DFT results

Formula, Space group, Functional, ΔEf [eV atom⁻¹]
Pr2Co2GaC, Immm, r2SCAN meta-GGA, -0.3